First-principles data

With DFT-HSE06, we obtain for L10 VIr [P4/mmm] a DOS near E<sub>F</sub> (about ±0.4 eV) of 0.781 states/eV per atom.
Calculations on Fe<sub>5</sub>Ir<sub>4</sub> [I4/mmm] with DFT (LDA) (remark: not the ground state) yield a DOS near E<sub>F</sub> (about ±0.4 eV) of 1.490 states/eV per atom, a spin polarization near E<sub>F</sub> of -2.14 % and a largest local spin magnetic moment μ<sub>spin</sub> of 2.064 μB.